{"formula": "thermal ALD of Mo on Mo(111) from Mo(C6H6)2, then CH3OH", "case": "doses: 10 Pa for 2 s then 100 Pa for 10 s, with 5 s purges", "xc": "a mean-field microkinetic model on optB88-vdW//rev-vdW-DF2 (worse than guessing on published processes)", "remark": "this model missed its lab check; the model has no sink for the precursor's carbon, so any that stays limits growth; no growth of Mo, with solid C favoured; that may be false, as this functional puts deposition too far uphill", "net growth per cycle of molybdenum at a deposition temperature of 100 °C [atoms/nm²]": 0.00, "net growth per cycle of molybdenum at a deposition temperature of 200 °C [atoms/nm²]": 0.00, "net growth per cycle of molybdenum at a deposition temperature of 300 °C [atoms/nm²]": 0.00, "net growth per cycle of molybdenum at a deposition temperature of 400 °C [atoms/nm²]": 0.00}
{"formula": "thermal MoBr₄/NH₃/H₂ ALD of Mo₂N on β-Mo₂N(001) with Mo/N termination", "case": "doses: 10 Pa for 2 s then 100 Pa for 10 s then 100 Pa for 10 s, with 5 s purges", "xc": "a mean-field microkinetic model on r2SCAN+rVV10//rev-vdW-DF2 (worse than guessing on published processes)", "remark": "this model missed its lab check; the model lacks some of a nitride's states, so a lack of growth may be false; growth from the precursor alone may be false; saturation is unsure, as dense layers rebuild the surface; self-limited growth, off the film's composition; the outcome rests on a by-product's vapour pressure, which is very unsure", "net growth per cycle of molybdenum at a deposition temperature of 400 °C [atoms/nm²]": 0.50, "net growth per cycle of nitrogen at a deposition temperature of 400 °C [atoms/nm²]": 0.50}
{"formula": "thermal MoSi₂ ALD cycle MoI₄/purge/SiH₃N(CH₃)₂/purge on Si-terminated hex-MoSi₂(101̄1)", "case": "doses: 10 Pa for 2 s then 100 Pa for 10 s, with 5 s purges", "xc": "a mean-field microkinetic model on RPBE//rev-vdW-DF2 (worse than guessing on published processes)", "remark": "this model missed its lab check; growth from the precursor alone may be false; saturation is unsure, as dense layers rebuild the surface; no growth of MoSi2; that may be false, as this functional puts deposition too far uphill; not yet steady", "net growth per cycle of molybdenum at a deposition temperature of 100 °C [atoms/nm²]": 0.026, "net growth per cycle of silicon at a deposition temperature of 100 °C [atoms/nm²]": 0.010}
{"formula": "Mo(C₆H₆)₂/SiH₃CH₃ thermal ALD of Mo₅Si₃ (Mo(C₆H₆)₂ dosed first) on Si-terminated Mo₅Si₃(110)", "case": "doses: 10 Pa for 2 s then 100 Pa for 10 s, with 5 s purges", "xc": "a mean-field microkinetic model on RPBE//rev-vdW-DF2 (worse than guessing on published processes)", "remark": "this model missed its lab check; the model has no sink for the precursor's carbon, so any that stays limits growth; no growth of Mo5Si3, with solid SiC favoured; that may be false, as this functional puts deposition too far uphill", "net growth per cycle of molybdenum at a deposition temperature of 300 °C [atoms/nm²]": 0.00, "net growth per cycle of silicon at a deposition temperature of 300 °C [atoms/nm²]": 0.00, "net growth per cycle of molybdenum at a deposition temperature of 400 °C [atoms/nm²]": 0.00, "net growth per cycle of silicon at a deposition temperature of 400 °C [atoms/nm²]": 0.00}